| formula | space group | case | theory | remark | maximum spin magnetic moment on a single atom [Bohr magnetons] |
|---|---|---|---|---|---|
| CdZnS2 | No. 156 | point defect Bi_S (next to 3 Cd and 1 Zn), 1 in every 18 substituted | mBJ | - | 0.492 |
| Ge6Si6SeN15 | No. 146 | - | HSE06 hybrid DFT | doubtful | 0.000 |
| NiSnBr6 | No. 146 | ultrathin sheet, 1-layer-thick film | DFT (PBEsol) | - | 1.341 |
| Pb2ZrTiO6 | I4mm | V substituting for Zr, 1 in 4 | DFT (PBEsol) | doubtful | 0.871 |